DFT-HSE06 run on MnAu4Bi in P4/mmm finished: computed band gap = 0.00 eV
DFT-r2SCAN run on Pd13Cu2 in P-1 finished: computed band gap = 0.00 eV
DFT-HSE06 run on RbCuGa2Cl8 in P-3 finished: computed band gap = 3.63 eV
DFT-HSE06 run on YbAgF4 in I4/mcm finished: computed band gap = 3.79 eV